| Formula | Space group | System | Method | Remark | Result |
|---|---|---|---|---|---|
| BaCd2S3 | Cmmm | at 1 GPa | DFT (PBEsol) | - | distance from barium to the furthest atom in its first coordination sphere 3.291 Å; (V − V_0)/V_0 -2.842 % |
| TiHfSrBaO6 | Cm | +2% uniaxial strain along [001] | DFT (r2SCAN) | - | distance from barium to the furthest atom in its first coordination sphere 2.991 Å; average transverse strain -0.505 % |
| ZrHf3Ba4S12 | P-1 | - | DFT (r2SCAN) | - | distance from barium to the furthest atom in its first coordination sphere 3.432 Å |
| TiBaO2S | Pmm2 | - | DFT (PBEsol) | doubtful | distance from barium to the furthest atom in its first coordination sphere 3.186 Å |
| Ba3SrNb2O9 | P-3m1 | +6.75% shear strain between [1-100] and [11-20] | DFT (PBE) | doubtful | distance from barium to the furthest atom in its first coordination sphere 3.135 Å |
| Zr5CaBa4O15 | Cmmm | -2% uniaxial strain along [001] | DFT (PBE) | - | distance from barium to the furthest atom in its first coordination sphere 3.113 Å; average transverse strain 0.429 % |
| SnTi2Ba3O9 | Cmmm | +2.4% uniaxial strain along [100] | DFT (r2SCAN) | - | distance from barium to the furthest atom in its first coordination sphere 2.923 Å; average transverse strain -0.517 % |
| SnBaS2 | P2_1/c | +1% uniaxial strain along [010] | DFT (r2SCAN) | - | distance from barium to the furthest atom in its first coordination sphere 3.229 Å; average transverse strain -0.156 % |
| Nb3CaBa2O9 | Cmmm | -1% uniaxial strain along [100] | DFT (PBEsol) | - | distance from barium to the furthest atom in its first coordination sphere 2.940 Å; average transverse strain 0.322 % |
| Ti2ZrBa3O9 | Amm2 | - | DFT (PBE) | - | distance from barium to the furthest atom in its first coordination sphere 3.174 Å |
| Zr2SrBaO6 | Imm2 | -3% biaxial strain in the (010) plane | DFT (PBEsol) | - | distance from barium to the furthest atom in its first coordination sphere 3.109 Å; (010) out-of-plane strain 1.968 % |
| BaSnHf2O6 | Amm2 | - | DFT (PBE) | - | distance from barium to the furthest atom in its first coordination sphere 3.074 Å |
| NiCoSrBaO5 | Pmmm | at 2 GPa | DFT (PBE) | - | distance from barium to the furthest atom in its first coordination sphere 2.781 Å; (V − V_0)/V_0 -1.639 % |
| BaSi | Cmcm | at 1 GPa | DFT (PBE) | - | distance from barium to the furthest atom in its first coordination sphere 4.170 Å; (V − V_0)/V_0 -2.839 % |
| Ba3HfTi2O9 | Cm | -2.25% biaxial strain in the (001) plane | DFT (PBEsol) | - | distance from barium to the furthest atom in its first coordination sphere 2.916 Å; (001) out-of-plane strain 1.351 % |
| Ba3SrZr2O8 | Amm2 | - | DFT (r2SCAN) | - | distance from barium to the furthest atom in its first coordination sphere 2.961 Å |
| Zr2PbBaO6 | Pmm2 | +1% biaxial strain in the (001) plane | DFT (r2SCAN) | - | distance from barium to the furthest atom in its first coordination sphere 3.134 Å; (001) out-of-plane strain -0.717 % |
| BaCsSb4 | Pm | +0.5% biaxial strain in the (100) plane | DFT (PBE) | - | distance from barium to the furthest atom in its first coordination sphere 4.338 Å; (100) out-of-plane strain -0.393 % |
| InYBa2Se5 | Cmc2_1 | +0.5% biaxial strain in the (001) plane | DFT (r2SCAN) | - | distance from barium to the furthest atom in its first coordination sphere 3.848 Å; (001) out-of-plane strain -0.480 % |
| BaSrTiPbO6 | Pmm2 | +0.8% biaxial strain in the (001) plane | DFT (r2SCAN) | - | distance from barium to the furthest atom in its first coordination sphere 3.072 Å; (001) out-of-plane strain -0.762 % |
| ZnBaF4 | Cmc2_1 | +0.5% uniaxial strain along [100] | DFT (r2SCAN) | - | distance from barium to the furthest atom in its first coordination sphere 2.997 Å; average transverse strain -0.246 % |